Calculated properties

We ran LDA (VWN) on Ru2ZrHfSb2 (space group #115) and found that its density of states within about 0.4 eV of the Fermi energy is 1.071 states/eV per atom. In the lab, unstrained TiO2 (anatase, I41/amd) shows a smallest direct gap of 3.5 eV. We ran HSE on TiO2-II (space group #60) (+2.4% strain along [010], no Poisson relaxation) and found that its calculated minimum vertical band gap is 4.173 eV. When CuY2Lu (space group #123) is calculated with SCAN, the density of states within about 0.2 eV of the Fermi energy is 1.476 states/eV per atom and the average band velocity magnitude at E_F is 2.496 10⁵ m/s. When TiMo3CN (space group Imm2) is calculated with SevenNet-0 (machine-learned potential), the G_VRH is 95.60 GPa, the Young's modulus (Voigt–Reuss–Hill average) is 250.8 GPa, the Voigt-Reuss-Hill Poisson ratio ν_VRH is 0.312, the longitudinal wave velocity of the polycrystalline aggregate is 6.626 km/s, the polycrystalline shear wave velocity is 3.464 km/s and the Debye temperature derived from elastic moduli is 496.2 K.